DFT (r2SCAN) run on Zr6GeTe2 (P-62m, no. 189) finished: average QTAIM atomic volume of Zr = 18.4 Å^3, average QTAIM atomic volume of Ge = 24.2 Å^3, average QTAIM atomic volume of Te = 30.6 Å^3
r2SCAN+rVV10 run on Bi4Au4Ba3 (Immm, no. 71) finished: average QTAIM atomic volume of Ba = 29.1 Å^3, average QTAIM atomic volume of Au = 30.2 Å^3, average QTAIM atomic volume of Bi = 33.7 Å^3
DFT (r2SCAN) run on Ag6TeF12 (R-3, no. 148) finished: average QTAIM atomic volume of Ag = 18.6 Å^3, average QTAIM atomic volume of Te = 12.7 Å^3, average QTAIM atomic volume of F = 14.2 Å^3
r2SCAN+rVV10 run on LiRb2BS3 (C2, no. 5) finished: average QTAIM atomic volume of Rb = 28.7 Å^3, average QTAIM atomic volume of Li = 3.6 Å^3, average QTAIM atomic volume of B = 4.8 Å^3, average QTAIM atomic volume of S = 36.3 Å^3
r2SCAN+rVV10 run on C13H16N2O3Pd (P-1) finished: average QTAIM atomic volume of N = 16.0 Å^3, average QTAIM atomic volume of H = 5.9 Å^3, average QTAIM atomic volume of Pd = 18.9 Å^3, average QTAIM atomic volume of C = 9.3 Å^3, average QTAIM atomic volume of O = 15.7 Å^3
r2SCAN+rVV10 run on C8H9IO2 (Cmc21, no. 36) finished: average QTAIM atomic volume of C = 10.0 Å^3, average QTAIM atomic volume of H = 6.6 Å^3, average QTAIM atomic volume of O = 14.2 Å^3, average QTAIM atomic volume of I = 42.9 Å^3
DFT (r2SCAN) run on Ga2Au2MgY (P-3m1, no. 164) finished: average QTAIM atomic volume of Y = 15.9 Å^3, average QTAIM atomic volume of Mg = 6.0 Å^3, average QTAIM atomic volume of Au = 28.6 Å^3, average QTAIM atomic volume of Ga = 18.2 Å^3
DFT (r2SCAN) run on AlZn3Rh4 (P4/mmm, no. 123) finished: average QTAIM atomic volume of Rh = 17.4 Å^3, average QTAIM atomic volume of Zn = 10.5 Å^3, average QTAIM atomic volume of Al = 4.9 Å^3
r2SCAN+rVV10 run on AgTl2Cs3Br9 (P-3m1, no. 164) finished: average QTAIM atomic volume of Cs = 40.5 Å^3, average QTAIM atomic volume of Tl = 21.2 Å^3, average QTAIM atomic volume of Ag = 17.9 Å^3, average QTAIM atomic volume of Br = 37.8 Å^3
DFT (r2SCAN) run on Co2Nb2Mg (P4/mbm, no. 127) finished: average QTAIM atomic volume of Mg = 5.9 Å^3, average QTAIM atomic volume of Nb = 17.3 Å^3, average QTAIM atomic volume of Co = 17.8 Å^3
DFT (r2SCAN) run on Ir2Rh3Ba2B4 (Fmmm, no. 69) finished: average QTAIM atomic volume of Ba = 21.6 Å^3, average QTAIM atomic volume of Rh = 17.2 Å^3, average QTAIM atomic volume of Ir = 18.4 Å^3, average QTAIM atomic volume of B = 8.8 Å^3
DFT (r2SCAN) run on Y2Fe5Co12 (R-3m) finished: average QTAIM atomic volume of Y = 14.2 Å^3, average QTAIM atomic volume of Fe = 11.6 Å^3, average QTAIM atomic volume of Co = 13.3 Å^3
DFT (r2SCAN) run on Y12ZrIn3 (P4/mmm) finished: average QTAIM atomic volume of Y = 24.0 Å^3, average QTAIM atomic volume of Zr = 47.6 Å^3, average QTAIM atomic volume of In = 44.5 Å^3
r2SCAN+rVV10 run on NpCeSr2As4 (P2/m, no. 10) finished: average QTAIM atomic volume of Sr = 19.8 Å^3, average QTAIM atomic volume of Ce = 20.7 Å^3, average QTAIM atomic volume of Np = 21.8 Å^3, average QTAIM atomic volume of As = 35.6 Å^3
DFT (r2SCAN) run on RhLaAs (P-6m2, no. 187) finished: average QTAIM atomic volume of La = 21.4 Å^3, average QTAIM atomic volume of Rh = 22.2 Å^3, average QTAIM atomic volume of As = 22.6 Å^3
DFT (r2SCAN) run on vanadium dioxyfluoride (P1, no. 1) finished: average QTAIM atomic volume of V = 6.4 Å^3, average QTAIM atomic volume of O = 14.3 Å^3, average QTAIM atomic volume of F = 13.4 Å^3